Formula, Symmetry, System, Theory, Remark, Result
WMo3C4, No. 31, "(100) slab, 4.3 Å film", r²SCAN, -, γ_surf 3.7 J/m2
MgIn3Ga2O8, No. 44, -, r2SCAN+D3(BJ), doubtful: it includes the strain energy of another functional's geometry, "energy of mixing ΔE_mix (reference states: MgGa5O8 and MgIn5O8, both in space group F-43m) 17.65 meV/atom"
NbPt2Pd6, C2/m, "(001) surface, 5.9 Å film", SCAN+rVV10, -, work function Φ 5.1 eV
Cd2Zn2S3Se, No. 42, "Cl_S defect (site 2 of 2), 1 in 12", PBEsol, -, substitution energy 0.9 eV
MgCd2ZnTe2S2, Cmm2, -, PET-OMAD-S (machine-learned potential), -, incompressibility 49 GPa
Sc2Ir3Sn2, No. 160, "Sc_Sn⁰ defect (7-fold site), 28-atom cell, from the pure elements", PBEsol, -, formation enthalpy -0.5 eV
manganese(II) nitride (Mn3N2), -, "(101) film, about 11 Å thick, with Co for the outermost Mn", HSE03, -, calculated band gap 0.0 eV
Mg4Au2In, R-3m, -, PBEsol, -, minimum optical phonon frequency ω_min at the Γ point (imaginary modes negative) 53.12 cm⁻¹